scheelite-type zirconium orthosilicate, Co-on-Si substitution ($\mathrm{Co_{Si}}$), sublattice concentration 1/4
functional: B1WC
computed widest band gap in the vicinity of the Fermi level: 1.987 eV
computed E$_{gap}$ (HOMO-LUMO): 1.755 eV
total magnetization of the cell: 4.999 μ_B
largest single-site spin moment (m$_{max}$): 3.178 μ_B
lab value: undoped ZrSiO4 (amorphous): band gap = 6.0 eV

(11$\bar{2}$0)-oriented cadmium(II) sulfide surface (space group R3m), 4.1 Å thick film
functional: GGA-PBEsol
surface energy: 0.35 J/m^2